- monoclinic In2V2O7 in C2/m, monoclinic: DFT (r2SCAN) ρ 5.03 g/cc, ΔE vs. competing phases 16 meV atom⁻¹, cohesive energy of the solid 5.36 eV/atom
- 2-manganese tetraphosphide in P-1, triclinic: DFT (r2SCAN) shear modulus G 125 GPa, Young's modulus 291 GPa
- yttrium ruthenate pyrochlore: hybrid DFT (HSE06) calculated electronic band gap 1.58 eV
- tetragonal BaGd2MgO5 in P4/mbm, tetragonal: DFT (r2SCAN) heat of formation -3.25 eV/atom
- orthorhombic Na2Zn3 in Immm, orthorhombic, face: (0 0 1), rich: Na: DFT (r2SCAN) surface formation energy of the most stable termination of the (001) facet at the upper limit of the sodium chemical potential 0.33 J/m^2
- monoclinic Ca2Mg2P3 in C2/m, monoclinic, (100) facet: DFT (r2SCAN) surface energy per unit area 0.75 J/m^2
- orthorhombic Gd3Pd2 in Pbam, orthorhombic, (120) facet: DFT (r2SCAN) H adsorption energy (r2SCAN) -1.02 eV, N adsorption energy (r2SCAN) -3.06 eV, difference in adsorption energies (H minus N) at the r²SCAN level 2.041 eV
- monoclinic La4YTe7 in C2/m, monoclinic, (001) facet: r2SCAN+rVV10 surface energy per unit area 0.56 J/m^2
- Sr3Zn2Bi4 in C2/m: r2SCAN+rVV10 shear modulus G 20 GPa, Young's modulus 51 GPa
- tetragonal Sc9O5Te5 in P4/n, tetragonal, (001) facet: RPBE H adsorption energy (RPBE) -0.55 eV
- orthorhombic BiGaO4 in Cmmm, orthorhombic: DFT (r2SCAN) net magnetization 0.00 Bohr magnetons per atom
- orthorhombic TiW3 in Immm, orthorhombic, (011) facet: DFT (r2SCAN) surface energy per unit area 3.33 J/m^2
- Mg8Pd in I4/mmm: r2SCAN+rVV10 shear modulus G 24 GPa, Young's modulus 62 GPa
- Bi3V16O32 in P1: r2SCAN+U (remark: the magnetic order is undecided) highest magnetic moment on any atom 1.39 μB, magnetization 0.46 T, min(E_non-FM) − EFM 1 meV per magnetic atom
- tetragonal Co11AuGa24 in I4/mmm, tetragonal: DFT (r2SCAN) ρ 7.74 g/cc, ΔE vs. competing phases 45 meV atom⁻¹, cohesive energy of the solid 3.59 eV/atom, density of states at the Fermi level 0.45 per eV per atom
- Ruddlesden-Popper Ba2ZrO4 in I4/mmm, Rh on Zr's site: the study of a defect (r2SCAN, against HSE06's band edges) mid-gap defect formation energy in the most favourable chemical-potential limit -0.36 eV